Simulation summary

Crystal, System, Functional, Remark, Domain wall energy [mJ/m²], "Mean barrier for the wall to move one step, held flat (with oxygen staying in its cation tetrahedron) [mJ/m²]"
180° ferroelectric domain wall parallel to (010) in the polar orthorhombic (Pca2_1) phase of Hf0.625Zr0.375O2, "with the tetragonal pattern reversed and the polar layers in register, which is locally Pbca, one random arrangement of 168 sites", r²SCAN on r²SCAN+rVV10 geometries, not checked against measurements, -21, 588